Simulation summary

| crystal | case | theory | remark | result |
|---|---|---|---|---|
| dissociation of adsorbed BF into adsorbed B and F on Rh(100) | - | harmonic transition-state theory on optB88-vdW//rev-vdW-DF2 | the same calculation in rev-vdW-DF2 missed its lab check on barriers | log10 k_fwd (s⁻¹) at 200 °C -5.5; log10 k_fwd (s⁻¹) at 300 °C -2.3; log10 k_fwd (s⁻¹) at 400 °C -0.1; log10 of the reverse rate coefficient in s⁻¹ per surface site at 300 °C, for unit coverages of the reacting species 6.2 |
| the reaction N2H4* → NH2NH* + H* on Ir(111) precovered with 7.8 F per nm² | 1.03 nm² cell | harmonic transition-state theory on RPBE//rev-vdW-DF2 | the barrier may be too high, as the path starts above the reactants' lowest state | log10 k_fwd (s⁻¹) at 300 °C -0.1 |
| the reaction IrCl(CO)* → IrCl* + CO* on Si-terminated IrSi(011) (axes b < a < c) precovered with 2.5 Cl per nm² | 1.57 nm² cell | harmonic transition-state theory on RPBE//rev-vdW-DF2 | an adsorbed state may be short-lived | log10 k_fwd (s⁻¹) at 200 °C 3.9; log10 k_fwd (s⁻¹) at 300 °C 5.4; log10 k_fwd (s⁻¹) at 400 °C 6.5 |
| Al(N(CH3)2)I2* -> AlI2* + N(CH3)2* on D023-ZrAl3(110), Al terminated | - | harmonic transition-state theory on r2SCAN+rVV10//rev-vdW-DF2 | the same calculation in rev-vdW-DF2 missed its lab check on barriers | log10 k_fwd (s⁻¹) at 200 °C 5.9; log10 k_fwd (s⁻¹) at 300 °C 7.2; log10 k_fwd (s⁻¹) at 400 °C 8.1; log10 of the reverse rate coefficient in s⁻¹ per surface site at 300 °C, for unit coverages of the reacting species 5.5; log10 of the reactive sticking coefficient at 300 °C 0.0 |
| surface reaction cyclo[CCCHCHCH](a) → CCHCHCHC(a) on the Pt(111) facet | - | harmonic transition-state theory on optB88-vdW//rev-vdW-DF2 | the same calculation in rev-vdW-DF2 missed its lab check on barriers | log10 k_fwd (s⁻¹) at 200 °C 8.6; log10 k_fwd (s⁻¹) at 300 °C 9.4; log10 k_fwd (s⁻¹) at 400 °C 10.0; log10 kr (s⁻¹) for the reverse reaction at 300 °C -2.3 |
| the reaction SiH3N(CH3)2* → N(CH3)2* + SiH3* on Co/Si-terminated CoSi(100) precovered with 2.6 acac per nm² | 1.56 nm² cell, acac: acetylacetonate | harmonic transition-state theory on r2SCAN+rVV10//rev-vdW-DF2 | the same calculation in rev-vdW-DF2 missed its lab check on clean surfaces' barriers; it may split as it lands; the energy of spin polarization is rev-vdW-DF2's; only an estimate, as no saddle converged; the slab's lower magnetic state isn't used; may be too fast, as any rise to the separated fragments isn't counted | log10 k_fwd (s⁻¹) at 200 °C -4.9; log10 k_fwd (s⁻¹) at 300 °C -2.3; log10 k_fwd (s⁻¹) at 400 °C -0.5 |
| elementary step SiHCl3* → SiHCl2* + Cl* on the Si termination of NbSi2(10-12) at 16.3 nm⁻² F precoverage | 1.53 nm² cell | harmonic transition-state theory on r2SCAN+rVV10//rev-vdW-DF2 | the same calculation in rev-vdW-DF2 missed its lab check on clean surfaces' barriers; the surface itself rearranges; the layer has a lower arrangement that the search missed; the barrier may be too high, as the path starts above the reactants' lowest state; the layer rearranges into a higher form than its reference, and a lower one may exist; may include a further rebuilding of the surface | log10 k_fwd (s⁻¹) at 200 °C -35.9; log10 k_fwd (s⁻¹) at 300 °C -27.6; log10 k_fwd (s⁻¹) at 400 °C -21.8 |
| reaction HfCp2(NH)* → HfCp(NH)* + (Cp)* on Hf/N-terminated HfN(100) | - | harmonic transition-state theory on r2SCAN+rVV10//rev-vdW-DF2 | the same calculation in rev-vdW-DF2 missed its lab check on barriers; an adsorbate's ring lies on the surface, and has nearly left its metal | log10 k_fwd (s⁻¹) at 200 °C 10.2; log10 k_fwd (s⁻¹) at 300 °C 10.7; log10 k_fwd (s⁻¹) at 400 °C 11.1 |
| dissociation of adsorbed SiH3Cl into adsorbed SiH2Cl and H on the Si-terminated C54-TiSi2(111) surface precovered with 3.7 N(CH3)2/nm² | 1.36 nm² cell | harmonic transition-state theory on RPBE//rev-vdW-DF2 | an adsorbed state may be short-lived; it may split as it lands; no saddle, as the path falls straight to the products; the reactant is unbound in this method, so this means little | log10 k_fwd (s⁻¹) at 200 °C 2.4; log10 k_fwd (s⁻¹) at 300 °C 3.8; log10 k_fwd (s⁻¹) at 400 °C 4.8 |
| splitting of surface-bound SiI3N(CH3)2 into surface-bound N(CH3)2 and SiI3 on the Si-terminated (210) face of HfSi (b shortest, a longest) | - | harmonic transition-state theory on RPBE//rev-vdW-DF2 | an adsorbate has partly split; it probably has a faster way to split; only an estimate, as no saddle converged | log10 k_fwd (s⁻¹) at 200 °C 6.6; log10 k_fwd (s⁻¹) at 300 °C 7.5; log10 k_fwd (s⁻¹) at 400 °C 8.2; log10 of the reverse rate coefficient in s⁻¹ per surface site at 300 °C, for unit coverages of the reacting species 1.4 |
| N,N'-dimethylacetamidinate (Me-amd) dissociation Al(Me-amd)(C2H5)* → Al(C2H5)* + Me-amd* on Al/Ru-terminated RuAl(110) | Me-amd: N,N'-dimethylacetamidinate | harmonic transition-state theory on RPBE//rev-vdW-DF2 | - | log10 k_fwd (s⁻¹) at 200 °C 4.2; log10 k_fwd (s⁻¹) at 300 °C 5.4; log10 k_fwd (s⁻¹) at 400 °C 6.2; log10 of the reverse rate coefficient in s⁻¹ per surface site at 300 °C, for unit coverages of the reacting species 3.8 |
| reaction HI* → H* + I* on Si-terminated MnP-type RhSi(011) (axes b < a < c) precovered with 8.8 I per nm² | 1.58 nm² cell | harmonic transition-state theory on r2SCAN+rVV10//rev-vdW-DF2 | the same calculation in rev-vdW-DF2 missed its lab check on clean surfaces' barriers; the barrier may be too high, as the path starts above the reactants' lowest state; the barrier may be too low, as DFT didn't follow the whole path | log10 k_fwd (s⁻¹) at 200 °C -1.0; log10 k_fwd (s⁻¹) at 300 °C 1.2; log10 k_fwd (s⁻¹) at 400 °C 2.8; log10 of the reactive sticking coefficient at 300 °C, neglecting site blocking by the layer -10.6 |
| the reaction CH3OH* → CH3O* + H* on Ru(0001) precovered with 5.9 Cl per nm² | 1.02 nm² cell | harmonic transition-state theory on rev-vdW-DF2 | this method missed its lab check on clean surfaces' barriers | log10 k_fwd (s⁻¹) at 200 °C 5.2; log10 k_fwd (s⁻¹) at 300 °C 6.6; log10 k_fwd (s⁻¹) at 400 °C 7.6; log10 of the reverse rate coefficient in s⁻¹ per surface site at 300 °C, for unit coverages of the reacting species 6.4 |
| the reaction SiH3CH3* → SiH2CH3* + H* on Si-terminated CoSi2(111) precovered with 0.7 iPr-dad per nm² | 1.49 nm² cell, iPr-dad: 1,4-diisopropyl-1,4-diazabutadiene | harmonic transition-state theory on optB88-vdW//rev-vdW-DF2 | the same calculation in rev-vdW-DF2 missed its lab check on clean surfaces' barriers; DFT didn't follow the whole path; an earlier saddle may be higher | log10 k_fwd (s⁻¹) at 200 °C 9.1; log10 k_fwd (s⁻¹) at 300 °C 9.5; log10 k_fwd (s⁻¹) at 400 °C 9.8; log10 of the reverse rate coefficient in s⁻¹ per surface site at 300 °C, for unit coverages of the reacting species 4.5 |
| reaction TaH(Cp)* → TaH* + (Cp)* on N-terminated ε-TaN(10-11) | - | harmonic transition-state theory on r2SCAN+rVV10//rev-vdW-DF2 | the same calculation in rev-vdW-DF2 missed its lab check on barriers; a much lower path may exist; only an estimate, as no saddle converged | log10 k_fwd (s⁻¹) at 200 °C -11.4; log10 k_fwd (s⁻¹) at 300 °C -7.1; log10 k_fwd (s⁻¹) at 400 °C -4.1; log10 of the reverse rate coefficient in s⁻¹ per surface site at 300 °C, for unit coverages of the reacting species 2.6 |
| HN(CH3)2* → N(CH3)2* + H* on the Ni/Si-terminated NiSi(010) surface (lattice parameters b < a < c) | - | harmonic transition-state theory on rev-vdW-DF2 | this method missed its lab check on barriers | log10 k_fwd (s⁻¹) at 200 °C 8.4; log10 k_fwd (s⁻¹) at 300 °C 9.2; log10 k_fwd (s⁻¹) at 400 °C 9.8; log10 of the reverse rate coefficient in s⁻¹ per surface site at 300 °C, for unit coverages of the reacting species 6.5; log10 of the reactive sticking coefficient at 300 °C 0.0 |
| surface step Si2H6* + Cl* → SiH3SiH2* + HCl* on the Si/Ti-terminated (0001) face of Ti5Si3 | - | harmonic transition-state theory on r2SCAN+rVV10//rev-vdW-DF2 | the same calculation in rev-vdW-DF2 missed its lab check on barriers; run without spin, with rev-vdW-DF2's change with spin added; the program warned about an electronic state; a much lower path may exist | base-10 logarithm of the per-site forward rate constant in s⁻¹ at 200 °C and unit coverages -22.2; base-10 logarithm of the per-site forward rate constant in s⁻¹ at 300 °C and unit coverages -15.9; base-10 logarithm of the per-site forward rate constant in s⁻¹ at 400 °C and unit coverages -11.5; log10 of the reverse rate coefficient in s⁻¹ per surface site at 300 °C, for unit coverages of the reacting species 4.4 |
| N2H4(ads) → 2 NH2(ads) on Mo(110) with 6.2 preadsorbed I atoms per nm² | 1.12 nm² cell | harmonic transition-state theory on r2SCAN+rVV10//rev-vdW-DF2 | the same calculation in rev-vdW-DF2 missed its lab check on clean surfaces' barriers; only an estimate, as no saddle converged | log10 k_fwd (s⁻¹) at 200 °C 5.4; log10 k_fwd (s⁻¹) at 300 °C 6.9; log10 k_fwd (s⁻¹) at 400 °C 7.9; log10 of the reverse rate coefficient in s⁻¹ per surface site at 300 °C, for unit coverages of the reacting species -16.1 |
| reaction SiH3CH3* → CH3* + SiH3* on Si-terminated tetragonal MoSi2(112) precovered with 12.1 O per nm² | 1.24 nm² cell | harmonic transition-state theory on rev-vdW-DF2 | this method missed its lab check on clean surfaces' barriers; the surface itself rearranges; the layer has a lower arrangement that the search missed; may include a further rebuilding of the surface; only an estimate, as no saddle converged | log10 k_fwd (s⁻¹) at 200 °C -3.4; log10 k_fwd (s⁻¹) at 300 °C -1.0; log10 k_fwd (s⁻¹) at 400 °C 0.7 |
| reaction Al(Me-amd)Cl* → Al(Me-amd)* + Cl* on Al-terminated Ni2Al3(10-11) | Me-amd: N,N'-dimethylacetamidinate | harmonic transition-state theory on rev-vdW-DF2 | this method missed its lab check on barriers | log10 k_fwd (s⁻¹) at 200 °C 4.5; log10 k_fwd (s⁻¹) at 300 °C 5.9; log10 k_fwd (s⁻¹) at 400 °C 6.9; log10 of the reverse rate coefficient in s⁻¹ per surface site at 300 °C, for unit coverages of the reacting species 7.7 |
| elementary step CH3CH* + * → CH3* + CH* on Al-terminated NiAl(100) | - | harmonic transition-state theory on r2SCAN+rVV10//rev-vdW-DF2 | the same calculation in rev-vdW-DF2 missed its lab check on barriers | log10 k_fwd (s⁻¹) at 200 °C -7.2; log10 k_fwd (s⁻¹) at 300 °C -3.5; log10 k_fwd (s⁻¹) at 400 °C -1.0; log10 of the reverse rate coefficient in s⁻¹ per surface site at 300 °C, for unit coverages of the reacting species -9.9 |
| loss of one I atom from adsorbed SiI3 to the surface, forming SiI2* and I*, on Si-terminated Mo5Si3(110) | - | harmonic transition-state theory on optB88-vdW//rev-vdW-DF2 | the same calculation in rev-vdW-DF2 missed its lab check on barriers; the barrier may be too low, as DFT didn't follow the whole path; the saddle is mainly another motion than the bond's breaking | log10 k_fwd (s⁻¹) at 200 °C 12.1; log10 k_fwd (s⁻¹) at 300 °C 12.2; log10 k_fwd (s⁻¹) at 400 °C 12.3; log10 of the reverse rate coefficient in s⁻¹ per surface site at 300 °C, for unit coverages of the reacting species 3.7 |
| the reaction TaBr5* → TaBr4* + Br* on Al-terminated Al3Ta(110) precovered with 17.2 H per nm² | 1.4 nm² cell | harmonic transition-state theory on RPBE//rev-vdW-DF2 | the surface itself rearranges; the layer rearranges into a higher form than its reference, and a lower one may exist; it may split as it lands; the saddle has no imaginary mode on a rigid slab; the search may have missed a lower arrangement of the layer; may include a further rebuilding of the surface; the saddle is mainly another motion than the bond's breaking; may be too fast, as any rise to the separated fragments isn't counted; the reactant is unbound in this method, so this means little | log10 k_fwd (s⁻¹) at 200 °C 11.8; log10 k_fwd (s⁻¹) at 300 °C 11.9; log10 k_fwd (s⁻¹) at 400 °C 12.0 |
| Al(CH3)Cl2* → Al(CH3)Cl* + Cl* on Al/Cu-terminated η2-CuAl(001) (axes b < c < a) | - | harmonic transition-state theory on optB88-vdW//rev-vdW-DF2 | the same calculation in rev-vdW-DF2 missed its lab check on barriers | log10 k_fwd (s⁻¹) at 200 °C 8.7; log10 k_fwd (s⁻¹) at 300 °C 9.5; log10 k_fwd (s⁻¹) at 400 °C 10.0; log10 of the reverse rate coefficient in s⁻¹ per surface site at 300 °C, for unit coverages of the reacting species 10.2; log10 of the reactive sticking coefficient at 300 °C 0.0 |
| reaction Ti(CH3)Cl3* → Ti(CH3)Cl2* + Cl* on Al-terminated γ-TiAl(110) precovered with 6.6 C2H5 per nm² | 1.37 nm² cell | harmonic transition-state theory on optB88-vdW//rev-vdW-DF2 | the same calculation in rev-vdW-DF2 missed its lab check on clean surfaces' barriers; the surface itself rearranges; an adsorbed state may be short-lived; the barrier may be far too high, as the path may not begin at the reactant's lowest pose; the layer rearranges into a higher form than its reference, and a lower one may exist; may include a further rebuilding of the surface; the barrier may be far too high, as the top wasn't joined to the reactant; no saddle, as the path falls straight to the products; may be too fast, as any rise to the separated fragments isn't counted | log10 k_fwd (s⁻¹) at 200 °C -10.7; log10 k_fwd (s⁻¹) at 300 °C -7.3; log10 k_fwd (s⁻¹) at 400 °C -4.8 |
| SiBrI2(ads) → SiBrI(ads) + I(ads) on clean Si-terminated ZrSi2(021), axes c < a < b | - | harmonic transition-state theory on RPBE//rev-vdW-DF2 | no saddle, as the path falls straight to the products | log10 k_fwd (s⁻¹) at 200 °C 12.6; log10 k_fwd (s⁻¹) at 300 °C 12.6; log10 k_fwd (s⁻¹) at 400 °C 12.5; log10 of the reverse rate coefficient in s⁻¹ per surface site at 300 °C, for unit coverages of the reacting species 3.3 |